With PW6B95-D3(BJ)//ωB97X-D3(BJ), we obtain for the MoOCl₄···H₂O₂ precursor complex on the gas-phase protolysis pathway to MoO(OOH)Cl₃ + HCl (multiplicity = 1) (remark: not checked against measurements) a H(298 K) − ΣH(free reactants, 298 K) of -50.9 kJ/mol. With GGA-PBEsol, we obtain for polar orthorhombic (Pca21) ZrO2 with Cd on 3.12% of the cation sites and compensating vacancies on 1.56% of the O sites (stress-free, one quasi-random Zr31CdO63 cell, uniform polarization reversal with the polar and spacer layers swapping roles) (remark: the same calculation in r2SCAN+rVV10 missed its lab check; real films switch at far lower fields) an intrinsic coercive field for forward switching, from the steepest slope of the energy path of 8.7 MV/cm and an intrinsic switching field from the maximum slope of the energy path, backward of 7.7 MV/cm. With r2SCAN+rVV10, we obtain for Mn adatom on a free-standing 1T-ZrS₂ monolayer with a nearest-neighbour S divacancy across the layer, one vacancy in the top and one in the bottom face (relaxed adsorption geometry) a net Bader charge of Mn of 0.22 e, a closest Mn–S distance of 2.32 Å and a closest Mn–Zr distance of 2.85 Å. Calculations on the initial uptake of (cyclopentadienyl)indium with no inhibitor on clean Mo(110) surface versus an a-SiO₂ surface with 4.1 OH groups per nm² (gas-phase precursor at a pressure of 10 Pa) with transition-state theory on rev-vdW-DF2//r2SCAN+rVV10 (no better than guessing on published processes) (remark: this method missed its lab check on sticking probabilities; first steps on ideal surfaces, not a film's selectivity; one patch of a glass that a learned potential made; the reference surface relaxed to a lower form; the slab has a lower form; this approach missed its lab check on selectivity; uptake on Mo(110) may be too high) yield a log10(R_Mo(110)/R_SiO₂) for uptake at 150 °C of 3.1, a log10(R_Mo(110)/R_SiO₂) for uptake at 250 °C of 3.1 and a log10(R_Mo(110)/R_SiO₂) for uptake at 350 °C of 3.1.